Computed values

Ba2CuTeO6 [I4/m], on the lattice of Sr2CuTeO6 by SevenNet-0 (machine-learned potential) -> isotropic shear modulus μ (Hill approximation) 50.16 GPa, E_VRH 134.5 GPa, elastic stiffness constant C11 293.1 GPa, elastic stiffness constant C12 118.7 GPa, elastic stiffness constant C13 125.2 GPa, elastic stiffness constant C33 120.4 GPa
Hg3SeTe2 [P3m1] by PET-OMAD-S (machine-learned potential) -> cell volume per atom 32.7 Å³/atom
SrMnCO2 [Pmmm], +2% uniaxial strain along [100] by PBEsol -> cell volume per atom 11.4 Å³/atom
Te3O5Se4 [Amm2], on the lattice of W3O5Se4 by r2SCAN -> calculated band gap E_g 0.00 eV
V2PtNiSi4 [Pm] by SCAN -> average DOS within approximately ±0.2 eV of the Fermi level 0.344 states/eV per atom
HfTaTi2O8 [Pmmm], +1% biaxial strain in the (001) plane by PBEsol -> magnetization M 0.05 μ_B/atom
In2STe2, 2D sheet by HSE03 (remark: doubtful: this k-mesh is coarse for a metal) -> workfunction 5.93 eV
HfTiV2O8 [P2] by HSE03 -> magnetization M 0.17 μ_B/atom
InGaAl2N4 [Cm], -1% biaxial strain in the (001) plane by PBEsol -> a 11.78 angstrom, length of lattice vector b 3.191 angstrom, lattice constant c 5.622 angstrom, mass density 5.207 g/cm³, average distance from each atom to its closest neighbor 1.920 angstrom, minimum first-shell distance around Al 1.863 angstrom
Sc2InAlN4 [R-3m], -2% uniaxial strain along [0001] by PET-OMat-S (machine-learned potential) -> total energy per atom referenced to zero strain 5.006 meV per atom, uniaxial stress (tension positive) -7.163 GPa
Mg6SeTe5 [Cmmm], +2.4% biaxial strain in the (001) plane by r2SCAN -> a 6.013 angstrom, length of lattice vector b 18.07 angstrom, lattice constant c 5.792 angstrom, mass density 4.553 g/cm³, average distance from each atom to its closest neighbor 2.851 angstrom, minimum first-shell distance around Te 2.896 angstrom
AlNbO4 [I-4m2] by revTPSS -> reciprocal of the direction-averaged inverse hole effective mass 2.566 m0
Cd2HgZnS4 [P3m1] by PBE0@PBE -> calculated direct band gap 2.308 eV
ZrSn3S8 [R-3m] by PW91 -> conduction-band effective mass 0.47 m0
C [Fd-3m], +1% biaxial strain in the (111) plane by PBEsol (remark: without LO-TO splitting) -> top zone-centre optical mode 1301 cm^-1; vs observed: unstrained C (diamond, Fd-3m): highest zone-centre phonon 1332 cm⁻¹ (single crystal, T2g, Raman)
FeVAs2 [Pmn21] by MACE-MPA-0 (machine-learned potential) (remark: without LO-TO splitting) -> top zone-centre optical mode 241 cm^-1